1. Ga2InN7Sc2Y2 (Imm2), biaxially strained by +1% in the (010) plane: MACE-MPA-0 (machine-learned potential) energy relative to the unstrained cell 2.449 meV/atom, mean in-plane stress, positive in tension 3.148 GPa
2. Bi2SbSe3 (P3m1), biaxially strained by +1% in the (0001) plane: PET-OMAD-S+D3(BJ) (machine-learned potential) energy relative to the unstrained cell 0.740 meV/atom, mean in-plane stress, positive in tension 0.443 GPa
3. MoSi6W2 (C222), +4.5% [100] uniaxial strain, lateral dimensions fixed: PBE energy relative to the unstrained cell 31.27 meV/atom, uniaxial stress, positive in tension 15.35 GPa
4. Ba3O9SnTi2 (Cmmm), shear strain of +2.25% between the [010] and [100] directions: SevenNet-0 (machine-learned potential) energy relative to the unstrained cell 1.853 meV/atom, shear stress 1.933 GPa
5. AgAsClIn (I2_12_12_1), +2% biaxial strain parallel to (001), zero out-of-plane strain: PET-OMat-S (machine-learned potential) energy relative to the unstrained cell 3.788 meV/atom, mean in-plane stress, positive in tension 1.031 GPa
6. MoSeTe (P-6m2), biaxially strained by +2.4% in the (0001) plane: rev-vdW-DF2 (remark: doubtful) energy relative to the unstrained cell 13.78 meV/atom
7. Ga2In2Sr (Imm2), biaxially strained by -0.8% in the (010) plane: SevenNet-l3i5 (machine-learned potential) energy relative to the unstrained cell 0.340 meV/atom, mean in-plane stress, positive in tension -0.269 GPa
8. WMoCuAl5 (P4/mmm), -1.5% biaxial strain in the (110) plane: EAM (force field) energy relative to the unstrained cell 4.388 meV/atom, mean in-plane stress, positive in tension -2.961 GPa
9. InAl5As6 (P3m1), +2.4% shear strain between [1-100] and [11-20]: CHGNet 0.3.0 (machine-learned potential) energy relative to the unstrained cell 0.476 meV/atom, shear stress 0.190 GPa
10. CdSSe4Zn4 (R3m), uniaxial strain ∥ [0001]: -1.5%: PET-OMAD-S (machine-learned potential) energy relative to the unstrained cell 1.533 meV/atom, uniaxial stress, positive in tension -1.423 GPa
11. CN3Nb4 (Cmmm), shear strain of +2.25% between the [001] and [010] directions: SevenNet-0 (machine-learned potential) energy relative to the unstrained cell 0.835 meV/atom, shear stress 1.065 GPa
12. La5N4Sb (C2/m), -1.5% biaxial strain in the (010) plane, other dimensions held: PET-OMat-S (machine-learned potential) energy relative to the unstrained cell 4.754 meV/atom, mean in-plane stress, positive in tension -2.207 GPa
13. h-BN, uniaxial strain ∥ [1-100]: +1.5%: rev-vdW-DF2 energy relative to the unstrained cell 5.039 meV/atom, uniaxial stress, positive in tension 12.25 GPa
14. MoO9W2 (Cmmm), biaxially strained by +1% in the (010) plane: PBE energy relative to the unstrained cell 4.146 meV/atom, mean in-plane stress, positive in tension 4.435 GPa
15. cubic S2Ti (Fd-3m), biaxially strained by -0.75% in the (001) plane: PBEsol energy relative to the unstrained cell 0.813 meV/atom, mean in-plane stress, positive in tension -0.679 GPa
16. Al2NbNi9 (P4/mmm), uniaxial strain ∥ [100]: +0.75%: PBEsol energy relative to the unstrained cell 0.319 meV/atom, uniaxial stress, positive in tension 1.373 GPa